formula, symmetry, method, remark, formation enthalpy [eV/atom], experiment
Ti3ZnB4, Pmmm, r2SCAN meta-GGA, -, -0.90, -
Pd2Ge, No. 129, r²SCAN+SOC, -, -0.48, -
CdS, P3221, rev-vdW-DF2, -, -0.68, CdS (P63mc): formation enthalpy = -144 kJ/mol (298 K)
HfTaN, No. 156, DFT-LDA, doubtful: it includes the strain energy of another functional's geometry, -1.38, -
ordered Hf0.5Zr0.25Ti0.25Se2, No. 156, r²SCAN+D3(BJ), -, -1.48, -
Lu3Sb2S, P-3m1, DFT (PBEsol), -, -1.30, -
MgZn2SSe2, No. 119, PET-OMAD-S (machine-learned potential), -, -0.88, -
CaSe3, No. 63, r2SCAN meta-GGA, -, -0.96, -